PBEsol on HSE06 geometries predicts that the Cu–N complex (Cu(Zn)–N(O)) in wurtzite ZnO (charge -1, spin 1/2, about C3v symmetry, nucleus: Zn with 4 O at 1.95 to 1.98 Å, 3.25 Å from the atom with the most spin, mean of 3 alike) has an eQV_zz/h (⁶⁷Zn) of -2.16 MHz and a ∫(ρ↑ − ρ↓) dV over the atom's Voronoi cell of 0.005 electrons.
PBEsol on HSE06 geometries gives the F–Zn complex (F(N)–Zn(Ga)) in wurtzite GaN (P63mc) (charge 0, spin 1/2, about C1 symmetry, nucleus: Zn with 3 N at 1.96 to 1.98 Å and 1 F at 2.20 Å, part of the defect, 3.43 Å from the atom with the most spin) (remark: this charge is never the stable one) an eQV_zz/h (⁶⁷Zn) of 53.2 MHz and a ∫(ρ↑ − ρ↓) dV over the atom's Voronoi cell of 0.025 electrons.